{"compound": "cubic Y2O3", "space_group": "Ia-3", "system": "F on O's site next to Zr on Y's site, charge -1, spin 1/2, on the Y site with 6 O at a mean 2.28 Å, about C1 symmetry, nucleus: Y with 6 O at 2.24 to 2.39 Å, 3.77 Å from the atom with the most spin", "method": "DD-PBE0 on HSE06 geometries", "remark": "hardly checked against measurements for such a metal; the orbital term is left out, and may be large; the isotropic part lacks core polarization", "isotropic ⁸⁹Y hyperfine coupling a [MHz]": -27.1, "axial ⁸⁹Y hyperfine coupling b (A∥ = a + 2b) [MHz]": -3.05}